DFT results

[PBEsol on r2SCAN+rVV10 geometries] unsupported 2-cation-layer (001) slab cleaved from ferroelectric o-ZrO2 (Pca21), polar axis: c, adsorbates: none, face labels: as-cut polarization (remark: not checked against measurements; the film left that phase as it relaxed, and what it became depends on the search): surface excess energy per unit area relative to the parent crystal, averaged over both sides = 1.266 J/m2, energy difference E − Em (m: bulk monoclinic P21/c phase) = 1106.5 meV per cation, ΔE_vac (P+ surface minus P− surface) = 0.00 eV
[r2SCAN on r2SCAN+rVV10 geometries] a free-standing (001) film of 6 cation layers cut from polar orthorhombic (Pca21) HfO2, polar axis c, with 2 × (F⁻ added on the positive face and O replaced by F on the negative face) per 26 Å² cell, faces named by its polarization as cut (remark: not checked against measurements; the film left that phase as it relaxed, and what it became depends on the search): surface excess energy per unit area, averaged over the top and bottom surfaces and referenced to the crystal and free HF and H2O at 0 K = -0.225 J/m2, relative energy (references: monoclinic P21/c bulk, free HF and free H2O, 0 K) = 0.2 meV per cation, ΔE_vac (P+ surface minus P− surface) = 0.00 eV
[HSE06 on r2SCAN+rVV10 geometries] unsupported 5-cation-layer (011) slab cleaved from ferroelectric o-Hf0.5Zr0.5O2 (Pca21), Ps along c, interleaved Hf and Zr atomic layers, nothing adsorbed (remark: not checked against measurements; includes the effect of the field from its faces' net charge; it may have no barrier to the lower form; only metastable): surface excess energy per unit area relative to the parent crystal, averaged over both sides = 1.646 J/m2, energy difference E − Em (m: bulk monoclinic P21/c phase) = 836.6 meV per cation